DFT results

Formula  Case  Functional  Remark  ²H quadrupole coupling constant C_Q [MHz]  Asymmetry η$_Q$ of the quadrupole coupling tensor
amorphous oxide of Ga and Zn in the atomic ratio 1:5  H atom (of a hydroxyl; nearest O at 0.997 and 1.76 Å; its O has Zn at 1.92 Å (which has 4 O), Zn at 2.07 Å (4 O), Zn at 2.09 Å (4 O)) at interstitial H (charge +1; as a hydroxyl; nearest metals Zn at 2.3 Å, Zn at 2.4 Å, Zn at 2.5 Å, Zn at 2.7 Å and Zn at 3.0 Å)  HSE06 on r2SCAN geometries  such values missed their lab check, which had only other elements; a learned potential made the glass  0.205  0.03